Simulation summary

DD-r²SCAN run on zinc-blende ZnSe (F-43m), Pb on Zn's site, net spin 1 μB at charge +1 and 0 μB at charge 0 (remark: such values missed their lab check) finished: relaxation energy in charge state +1, from the equilibrium geometry of charge state 0 = 0.30 eV, mean number of phonons emitted (Huang–Rhys factor) on relaxing in charge state +1 from the charge 0 geometry = 14, effective phonon energy ħΩ in charge state +1, along the +1/0 configuration coordinate = 20 meV, relaxation energy in charge state 0, from the equilibrium geometry of charge state +1 = 0.34 eV, mean number of phonons emitted (Huang–Rhys factor) on relaxing in charge state 0 from the charge +1 geometry = 16, effective phonon energy ħΩ in charge state 0, along the +1/0 configuration coordinate = 20 meV
ωB97X-D3(BJ) run on the transition state of the gas-phase reaction Ru(cyclo[CHCHCHCHN])(EtCp) + SiH(OSiH3)3 → RuH(cyclo[CHCHCHCHN]) + Si(OSiH3)3(cyclo[C(CH2CH3)CHCHCHCH]), singlet path, step 1 of 2; second reactant: a molecular model of a hydride; surface modeled: silica finished: Si–C separation for the bond created by the reaction = 3.79 Å, Mayer bond index of the Si-C bond that the reaction creates = 0.00
LAK on r²SCAN geometries run on a-InGaO (In:Ga = 1:5), O atom (bonded to 3 Ga at 1.88 to 1.96 Å), quenched sample no. 4, free of defects (remark: such values missed their lab check; a learned potential made the glass) finished: ¹⁷O NMR quadrupolar coupling parameter C_Q = 6.42 MHz
DFT (PBEsol) run on bare Ru(0001) surface, band of the Ru-S stretch of S bonded to C and three Ru (the lower in wavenumber of 2 such; one mode per cell) at the reacting site after the step EtSH → SEt* + H* (EtSH dissociates at a bond to H), computational cell 1.0 nm² in area (remark: not checked against measurements; the product may have lower forms) finished: infrared intensity per cell for polarization perpendicular to the surface = 0.1 km/mol
r²SCAN+rVV10 run on Ta(NMe2)5 adsorbed on bare monoclinic HfO2(001), molecularly adsorbed at 0.95 per nm² (remark: partly dissociated, with a bond stretched by over 18%; the clean slab may have lower forms; at best metastable, as a reacted form is lower in r2SCAN+rVV10) finished: largest-magnitude change in C-H bond length on adsorption (signed) = 0.024 Å
r²SCAN+rVV10 run on one Sb atom on suspended single-layer 1H-MoTe₂ containing one Mo vacancy, adsorbed state, 62-atom supercell of the sheet finished: HOMO level, with the atom-side vacuum level as zero = -4.68 eV, absolute LUMO level on the vacuum scale, atom side = -4.27 eV
r2SCAN meta-GGA run on NbB2 (P6/mmm), W migration by the vacancy mechanism, on Nb's site, paired with a vacancy of Nb (remark: this method missed its lab check; the ideal crystal is unstable in this method) finished: Ea for diffusion at constant cv = 5.50 eV
optB88-vdW//rev-vdW-DF2 run on dissociation of adsorbed Rh(CH₂CHCH₂)(CO)₂ into adsorbed Rh(CH₂CHCH)(CO)₂ and H on O-precovered Rh(111) (7.9 O atoms per nm²), slab area 1.01 × 10⁻¹⁴ cm² per cell (remark: the same calculation in rev-vdW-DF2 missed its lab check on clean surfaces' barriers; the barrier may be too high, as the path starts above the reactants' lowest state; the layer rearranges into a higher form than its reference, and a lower one may exist; the search may have missed a lower arrangement of the layer) finished: apparent activation energy relative to the gas-phase reactant = -0.40 eV, transition-state destabilization relative to the clean surface, both energies referenced to the gas (positive = less stable) = 1.95 eV